First-principles data

According to rev-vdW-DF2, SiO adsorbed on Si-terminated hexagonal MoSi2(10-11) has a smallest bond length between O of the adsorbate and Si of the surface of 1.73 Å, a smallest bond length between O of the adsorbate and Mo of the surface of 2.25 Å, a shortest bond from adsorbate Si to surface Si of 2.57 Å, a smallest bond length between Si of the adsorbate and Mo of the surface of 2.81 Å and a d_O–Si of the adsorbed species of 1.77 Å. According to r2SCAN+rVV10, OH on a Si(100)-(2×1) slab whose dimer atoms each carry one Cl (molecularly adsorbed at 0.85 per nm²) (remark: at best metastable, as a reacted form is lower in r2SCAN+rVV10; a bond of the surface opens) has a shortest O_ads–Si_surf bond distance of 1.64 Å, a shortest O-H···Cl hydrogen bond length, from adsorbate H to acceptor Cl of 2.29 Å and a largest O-H bond length change, adsorbed minus free molecule of -0.007 Å. At the rev-vdW-DF2 level, SiO on Mo(110) with 16.9 preadsorbed Si atoms per nm² (A = 1.12 nm²) shows a smallest bond length between O of the adsorbate and Si of the surface of 1.68 Å, a shortest bond from adsorbate Si to surface Si of 2.47 Å and a d_O–Si of the adsorbed species of 1.73 Å. At the rev-vdW-DF2 level, OH adsorbed on the Si-terminated (111) face of CoSi2 after preadsorption of 5.4 SiCl species per nm² (A = 1.12 nm²) shows a smallest bond length between O of the adsorbate and Si of the surface of 1.67 Å and a d_O–H of the adsorbed species of 0.97 Å. According to rev-vdW-DF2, SiCl3OC(CH3)(CHC(CH3)(O))* on Si-terminated NiSi2(111) (remark: a lower, chelated state may have been missed) has a smallest bond length between O of the adsorbate and Si of the surface of 1.70 Å, a smallest bond length between C of the adsorbate and Si of the surface of 2.03 Å, a length of the longest C-C bond within the adsorbed species of 1.52 Å, a longest C-O bond length in the adsorbate of 1.44 Å, a d_O–Si of the adsorbed species of 1.62 Å and a longest Si-Cl bond length in the adsorbate of 2.05 Å. At the rev-vdW-DF2 level, OH on an initially clean (010) face of NiSi, orthorhombic Pnma cell, shortest axis b (molecularly adsorbed at 0.89 per nm²) (remark: may include a relaxation of the slab itself; the thin slab distorts; the surface is metastable, as it has a lower form) shows a shortest O_ads–Si_surf bond distance of 1.66 Å. According to r2SCAN+rVV10, tBuCOOH adsorbed on dried amorphous SiO2, with strained, exposed Si and 1.4 free OH per nm² (coverage 0.69 per nm², intact) (remark: one small patch, and a learned potential made the glass; the surface is metastable, as it has a lower form; at best metastable, as a reacted form is lower in r2SCAN+rVV10) has a shortest O_ads–Si_surf bond distance of 1.78 Å, a shortest hydrogen bond (O-H···O), adsorbate H to acceptor of 1.39 Å, a largest O-H bond length change, adsorbed minus free molecule of 0.104 Å, a largest C-O bond length change, adsorbed minus free molecule of -0.072 Å and a largest Δr(C–C) upon adsorption of 0.023 Å. At the rev-vdW-DF2 level, O2/RhSi(011) (MnP-type, Si-terminated, axes b < a < c) shows a smallest bond length between O of the adsorbate and Si of the surface of 1.72 Å and a d(O–O) in the adsorbate of 1.56 Å. According to rev-vdW-DF2, acac adsorbed on Si-terminated PtSi(011) (axes b < a < c) (acac: acetylacetonate) has a smallest bond length between O of the adsorbate and Si of the surface of 1.71 Å, a length of the longest C-C bond within the adsorbed species of 1.49 Å and a d_C–O of the adsorbed species of 1.33 Å. According to rev-vdW-DF2, COOH on Si-terminated NbSi2(10-12) has a smallest bond length between O of the adsorbate and Si of the surface of 1.76 Å, a smallest bond length between C of the adsorbate and Nb of the surface of 2.25 Å, a longest O-C bond length in the adsorbate of 1.33 Å and a d_O–H of the adsorbed species of 0.98 Å. According to rev-vdW-DF2, SiH2OCH(CH3)2 on Si-terminated C54-TiSi2(111) has a smallest bond length between O of the adsorbate and Si of the surface of 1.86 Å, a smallest bond length between Si of the adsorbate and Ti of the surface of 2.57 Å, a shortest bond from adsorbate Si to surface Si of 2.78 Å, a d(C–C) in the adsorbate of 1.52 Å, a d_C–O of the adsorbed species of 1.48 Å and a d_O–Si of the adsorbed species of 1.81 Å. According to r2SCAN+rVV10, OH adsorbed on β-Si3N4(0001) with 6.0 F and 6.0 NH per nm² (coverage 0.67 per nm², intact) (remark: the gap nearly closes, so it's sensitive to the cell and method; a bond of the surface opens) has a shortest O_ads–Si_surf bond distance of 1.63 Å, a shortest O-H···F hydrogen bond length, from adsorbate H to acceptor F of 1.85 Å and a largest O-H bond length change, adsorbed minus free molecule of 0.001 Å.